compound & system & theory & remark & result \\
\hline
bare (001) surface of monoclinic HfO$_{2}$ & surface Hf atom (bonded to 6 O; 0.9 Å below the adsorbate-free surface's top heavy atom) beside reacted MeOH (split into CH3O (on Hf) and H (on O)), 0.95 nm⁻² coverage & PBEsol ΔSCF on r2SCAN+rVV10 geometries & its lab check passed, but had no case like this; the surface is metastable, as it has a lower form; other products may be lower; less sure for a transition metal in a compound & Hf 4f7/2 core-level shift with respect to the substrate line 0.13 eV \\
SiO$_{2}$(101) (α-cristobalite, single SiOH: 4.9 nm⁻²) & Hf atom (in C4H9Cl2HfO; bonded to O and 2 Cl, and to 2 O of the surface) of the adsorbed product of the step O-HfCl3* + tBuOH → O-HfCl2(OtBu)* + HCl (earlier: HfCl4 binds at O-H and loses Cl as HCl), 0.61 nm⁻² coverage & PBEsol ΔSCF on r2SCAN+rVV10 geometries & not checked against measurements; the product may have lower forms; less sure for a transition metal in a compound & XPS chemical shift of Hf 4f7/2 vs. Hf bonded to 4 Cl in HfCl$_{4}$(g) -1.52 eV \\